Simulation summary

Rb3SI (#62) by r2SCAN+rVV10 => quadrupole coupling size (I) 55.9 MHz, highest NQR line (I) 15.0 MHz
RbNd2CuS4 (#63) by r2SCAN => quadrupole coupling size (Cu) 12.1 MHz, highest NQR line (Cu) 6.43 MHz
Ba2PdZn7 (P-4m2) by r2SCAN => quadrupole coupling size (Pd) 75.2 MHz, highest NQR line (Pd) 22.6 MHz
La2TiAu3Ge4 (#115) by r2SCAN => quadrupole coupling size (Ti) 17.8 MHz, highest NQR line (Ti) 3.81 MHz
CaTiSb3 (#57) by r2SCAN+rVV10 => quadrupole coupling size (Ti) 17.3 MHz, highest NQR line (Ti) 3.70 MHz
Sr2BiAlS5 (#36) by r2SCAN => quadrupole coupling size (Al) 4.93 MHz, highest NQR line (Al) 1.43 MHz
Hf3NiCu2Zn3 (P-62m) by r2SCAN => quadrupole coupling size (Ni) 1.08 MHz, highest NQR line (Ni) 0.541 MHz, field gradient Vzz (Cu) 3.18 ×10²¹ V/m², field gradient's asymmetry (Cu) 0.00, quadrupole coupling size (Cu) 16.9 MHz, highest NQR line (Cu) 8.45 MHz
Zr3InN (#127) by r2SCAN => quadrupole coupling size (N) 1.36 MHz, highest NQR line (N) 1.02 MHz